First-principles data

When a surface Hf atom (bonded to 6 O, and to Cl of the adsorbate; 1.1 Å below the adsorbate-free surface's top heavy atom) beside reacted SiMe3Cl (split into C3H9Si (on O) and Cl (on Hf)) on bare monoclinic-phase HfO2 (001) substrate (coverage 0.95 per nm²) is calculated with PBEsol ΔSCF on r2SCAN+rVV10 geometries (remark: its lab check passed, but had no case like this; the surface is metastable, as it has a lower form; other products may be lower; less sure for a transition metal in a compound), the XPS chemical shift of Hf 4f7/2 from the substrate component is -0.11 eV.